- Y7AsP5 [Cmcm]: r²SCAN convex hull distance ΔE_hull 1 meV/atom, electronic DOS g(EF) 0.31 per eV per atom, bare linear specific-heat coefficient γb 9.4 mJ/(mol K²)
- Cs3AuCl [P21/m]: r2SCAN+rVV10 convex hull distance ΔE_hull 75 meV/atom, crystal binding energy relative to isolated atoms 2.49 eV per atom, electronic DOS g(EF) 0.12 per eV per atom, bare linear specific-heat coefficient γb 1.40 mJ/(mol K²), crystal density 3.87 g cm⁻³
- NiPt5P [P4/mmm]: r²SCAN convex hull distance ΔE_hull 11 meV/atom, electronic DOS g(EF) 0.48 per eV per atom, bare linear specific-heat coefficient γb 7.91 mJ/(mol K²)
- Rh2CoGa [Fm-3m]: r²SCAN convex hull distance ΔE_hull 8 meV/atom, electronic DOS g(EF) 0.42 per eV per atom, bare linear specific-heat coefficient γb 3.96 mJ/(mol K²)